DFT results

Task: estimate the r2SCAN result for HfIrSn (space group P-62m).
Answer: mean Bader charge (Hf) 1.76 e, mean Bader charge (Ir) -1.96 e and mean Bader charge (Sn) 0.20 e

Q: What does r2SCAN give for TiRh4Ir intermetallic (space group Cmmm)?
A: The unscreened plasma energy of free electrons is 5.33 eV, the least unscreened plasma energy over polarisations is 4.32 eV, the lowest plasmon is 9.69 eV, the plasmonic quality −ε1/ε2 at 633 nm is 0.36, the sunlight absorbed by an opaque piece is 27 % and the daylight through a 10 nm film is 10 %.

Q: What does r2SCAN give for Fe2Pd3Pt intermetallic (space group Cmmm)?
A: The sizes of spin moments (with spin-orbit coupling, Fe) is 3.41 μB, the sizes of spin moments (with spin-orbit coupling, Pd) is 0.35 μB, the sizes of spin moments (with spin-orbit coupling, Pt) is 0.36 μB and the net spin moment (with spin-orbit coupling) is 7.95 μB per formula unit.

Task: estimate the r²SCAN+rVV10 result for Cs2CeYSe4 (space group P-3m1).
Answer: effective density of valence states at 300 K 1.1e+21 per cm³, distance to the next valence band of its spin 1.60 eV and distance to the valence top of the other spin 1.55 eV

Q: What does r2SCAN give for Sc4Ir5Zn intermetallic (space group P4/mmm)?
A: The reflectance (450 nm) is 38 %, the reflectance (550 nm) is 51 %, the reflectance (633 nm) is 60 % and the reflectance (650 nm) is 62 %.

Task: estimate the r2SCAN result for Ti5In4Al intermetallic (space group P4/mmm).
Answer: elastic constant (C11) 193 GPa, elastic constant (C12) 53.3 GPa, elastic constant (C13) 65.8 GPa, elastic constant (C33) 152 GPa, elastic constant (C44) 81.9 GPa and elastic constant (C66) 39.3 GPa

Q: What does r2SCAN give for sodium thallium titanium fluoride (NaTlTiF6) (space group P312)?
A: The electrons per atom (filled shells, Tl 6s) is 1.9, the band centre from the valence band top (filled shells, Tl 6s) is -1.28 eV, the electrons per atom (filled shells, Tl 6p) is 0.3, the band centre from the valence band top (filled shells, Tl 6p) is -3.15 eV, the electrons per atom (filled shells, Ti 3d) is 1.7 and the band centre from the valence band top (filled shells, Ti 3d) is -3.97 eV.

Task: estimate the r2SCAN result for YPd4Au intermetallic (space group F-43m).
Answer: electrons per atom (filled shells, Y 4d) 1.9, band centre from the Fermi level (filled shells, Y 4d) -2.47 eV, electrons per atom (filled shells, Pd 4d) 9.3, band centre from the Fermi level (filled shells, Pd 4d) -2.68 eV, electrons per atom (filled shells, Au 5d) 9.7 and band centre from the Fermi level (filled shells, Au 5d) -3.76 eV

Task: estimate the r2SCAN result for calcium scandium indium oxide (CaScIn4O8) (space group R3m).
Answer: permittivity at 633 nm (ε1) 2.0 and permittivity at 633 nm (ε2) 0.55

Task: estimate the r2SCAN result for La5Pt6 intermetallic (space group Cmmm).
Answer: density 11.4 g/cm³

Task: estimate the r²SCAN+rVV10 result for ytterbium uranium telluride (YbUTe4) (space group Imm2).
Answer: volume 30.4 Å³/atom

Q: What does r2SCAN give for BaIn7Sn5 (space group Imm2)?
A: The volume is 29.2 Å³/atom.